crystal	symmetry	method	remark	formation energy [eV/atom]
NiPt2	Cmmm	AM05	doubtful: it includes the strain energy of another functional's geometry	0.0
C16H14IN3O2	P1	HSE06+D3(BJ)	doubtful: it includes the strain energy of another functional's geometry	-0.1
CaRhFeP2	I-4m2	TM	-	-0.9
C₂H₄N₂NiS₄	P2₁/c, #14	r2SCAN+rVV10	doubtful: it includes the strain energy of another functional's geometry	-0.2
MgGeSe₂	P4/mmm, #123	vdW-DF-cx	-	-0.8
Sn₄Ag₂Ni	C2/m, #12	optPBE-vdW	-	0.0
Pd₃SeS₃Te₂	P3m1, #156	SevenNet-l3i5 (machine-learned potential)	doubtful: it includes the strain energy of another functional's geometry	-0.2
Hg2Cd4S2Te3Se	Cm	PET-OMat-S+D3(BJ) (machine-learned potential)	-	-0.4